First-principles data

Within PBEsol, PbTi<sub>2</sub>SiO<sub>8</sub> in #156 (external pressure of 1 GPa) is found to have a cell volume per atom of 24 Å3/atom. Within PET-OMat-S+D3(BJ) (machine-learned potential), ZrBr4 in P2/c is found to have a cell volume per atom of 32 Å3/atom.